Simulation summary

[optB88-vdW//r2SCAN+rVV10] amorphous HfO2 with 6.7 OH per nm², full inhibitor layer of trimethylamine (bound by NMe3 → NMe3*), 1.19 nm² cell, 1.7 molecules per nm² (remark: r2SCAN+rVV10 missed its lab check on layers' densities and losses; one more molecule would fit; one patch of a glass that a learned potential made; this layer may not form): average reaction energy per molecule = -0.98 eV, ΔE_rxn for re-adsorbing the most weakly bound molecule = -0.76 eV
[optB88-vdW//r2SCAN+rVV10] pristine TiN(100), full inhibitor layer of trichloro(propyl)silane (bound by Si(nPr)Cl3 → SiC3H7Cl2* + Cl*), 1.78 nm² surface unit cell, packing density 1.7 molecules/nm² (remark: r2SCAN+rVV10 missed its lab check on layers' densities and losses; its electronic state is in doubt): average reaction energy per molecule = -2.38 eV, ΔE_rxn for re-adsorbing the most weakly bound molecule = -2.33 eV
[ωB97M-V//r2SCAN+rVV10] amorphous SiO2 film surface with an areal OH density of 4.1/nm², full inhibitor layer of butylphosphonic acid (bound by BuPO3H2 + OH* → PC4H10O3* + H2O), 1.45 nm² surface unit cell, packing density 3.4 molecules/nm² (remark: r2SCAN+rVV10 missed its lab check on layers' densities and losses; one patch of a glass that a learned potential made; the reference surface relaxed to a lower form; the slab has a lower form): average reaction energy per molecule = -0.80 eV, ΔE_rxn for re-adsorbing the most weakly bound molecule = -0.82 eV
[optB88-vdW//r2SCAN+rVV10] pristine Ru(0001), full inhibitor layer of 1-hexene (bound by BuCHCH2 → C6H11* + ½ H2), 1.57 nm² surface unit cell, packing density 4.4 molecules/nm² (remark: r2SCAN+rVV10 missed its lab check on layers' densities and losses; the full layer's count is a toss-up): average reaction energy per molecule = -1.27 eV, ΔE_rxn for re-adsorbing the most weakly bound molecule = -1.23 eV
[HSE06-D3(BJ)//r2SCAN+rVV10] OH-terminated a-WO3 (4.1 OH/nm²) as a model for tungsten native oxide, full inhibitor layer of butylphosphonic acid (bound by BuPO3H2 + OH* → PC4H10O3* + H2O), 1.46 nm² surface unit cell, packing density 1.4 molecules/nm² (remark: r2SCAN+rVV10 missed its lab check on layers' densities and losses; one more molecule would fit; one patch of a glass that a learned potential made): average reaction energy per molecule = -1.26 eV, ΔE_rxn for re-adsorbing the most weakly bound molecule = -1.28 eV
[optB88-vdW//r2SCAN+rVV10] amorphous Al2O3 film surface with an areal OH density of 7.2/nm², full inhibitor layer of imidazole (bound by imidazole → imidazole*), 1.11 nm² surface unit cell, packing density 1.8 molecules/nm² (remark: r2SCAN+rVV10 missed its lab check on layers' densities and losses; one more molecule would fit; one patch of a glass that a learned potential made; the slab has a lower form): average reaction energy per molecule = -1.29 eV, ΔE_rxn for re-adsorbing the most weakly bound molecule = -1.08 eV
[optB88-vdW//r2SCAN+rVV10] bare Cu(111), full inhibitor layer of (dimethylamino)dimethyl(octyl)silane (bound by SiMe2(nOct)(NMe2) → SiC12H28N* + ½ H2), 1.48 nm² cell, 1.3 molecules per nm² (remark: r2SCAN+rVV10 missed its lab check on layers' densities and losses): average reaction energy per molecule = -0.84 eV, ΔE_rxn for re-adsorbing the most weakly bound molecule = -0.96 eV
[r2SCAN+rVV10] Si(100)-(2×1), with one H on each dimer atom, full inhibitor layer of 3-hexyne (bound by hexyne + H* → C6H11*), 1.18 nm² cell, 3.4 molecules per nm² (remark: this method missed its lab check on layers' densities and losses; this layer may not form): average reaction energy per molecule = -2.11 eV, ΔE_rxn for re-adsorbing the most weakly bound molecule = -2.05 eV
[rev-vdW-DF2//r2SCAN+rVV10] pristine Mo(110), full inhibitor layer of octylphosphonic acid (bound by OctPO3H2 → PC8H18O3* + ½ H2), 1.54 nm² surface unit cell, packing density 5.9 molecules/nm² (remark: r2SCAN+rVV10 missed its lab check on layers' densities and losses): average reaction energy per molecule = -2.83 eV, ΔE_rxn for re-adsorbing the most weakly bound molecule = -1.92 eV
[r2SCAN+rVV10] bare W(110), full inhibitor layer of acetylacetone (enol) (bound by Hacac → C5H7O2* + ½ H2), 1.48 nm² cell, 2.7 molecules per nm² (remark: this method missed its lab check on layers' densities and losses; this form may be reached only by further steps): average reaction energy per molecule = -3.26 eV, ΔE_rxn for re-adsorbing the most weakly bound molecule = -2.91 eV
[ωB97M-V//r2SCAN+rVV10] amorphous Si3N4 film surface with NH2 and NH site densities of 4.3 and 4.3 nm⁻², respectively, full inhibitor layer of butanethiol (bound by BuSH + NH2* → C4H9S* + NH3), 1.16 nm² surface unit cell, packing density 2.6 molecules/nm² (remark: r2SCAN+rVV10 missed its lab check on layers' densities and losses; one patch of a glass that a learned potential made; the slab has a lower form; this layer may not form): average reaction energy per molecule = -0.43 eV, ΔE_rxn for re-adsorbing the most weakly bound molecule = -0.51 eV
[ωB97M-V//r2SCAN+rVV10] hydroxylated monoclinic ZrO2(-111) with 4.5 bridging OH nm⁻², full inhibitor layer of acetylacetone (enol) (bound by Hacac + OH* → C5H7O2* + H2O), 1.33 nm² surface unit cell, packing density 3.0 molecules/nm² (remark: r2SCAN+rVV10 missed its lab check on layers' densities and losses): average reaction energy per molecule = -1.02 eV, ΔE_rxn for re-adsorbing the most weakly bound molecule = -0.77 eV
[rev-vdW-DF2//r2SCAN+rVV10] OH-covered Cu2O(100) (5.6 bridging OH per nm²), a model for native Cu oxide, full inhibitor layer of (dimethylamino)trimethylsilane (bound by SiMe3(NMe2) + H* → SiC3H9* + C2H7N), 1.43 nm² surface unit cell, packing density 2.8 molecules/nm² (remark: r2SCAN+rVV10 missed its lab check on layers' densities and losses): average reaction energy per molecule = -0.81 eV, ΔE_rxn for re-adsorbing the most weakly bound molecule = -0.77 eV